Simulation summary

Bi1 La4 Te7 (P-4m2) by r2SCAN+rVV10 => formation energy -1.6 eV per atom